Compound & System & Method & Remark & Minimum removal energy over the sites sampled, any ligands coming from the surface [eV] \\
\hline
H-terminated Si(111) (one H per top Si atom) with 1.7 HCl per nm² adsorbed & removal of one surface atom as SiCl2(g), surface unit cell of 1.15 nm² & r²SCAN+rVV10 & not checked against measurements; a rebuilt layer, which a real surface needn't reach; an upper bound & 4.72 \\